Formula & Space group & Functional & Lowest optical phonon at the zone centre (negative if imaginary) [cm⁻¹] \\
\hline
TaCaO$_3$ & Pm$\bar{3}$m, no. 221 & SevenNet-l3i5 (machine-learned potential) & -90.58 \\
purple plague (Al$_2$Au) & - & BLYP & 197.4 \\
C$_7$Sn & Cm, no. 8 & DFT (PBEsol) & 65.09 \\
BAlSb$_2$ & R3m, no. 160 & DFT (PBEsol) & 55.08 \\